Calculated properties

monoclinic Sr6AsP2At3 [No. 12] by r²SCANh => calculated bandgap energy 2.44 eV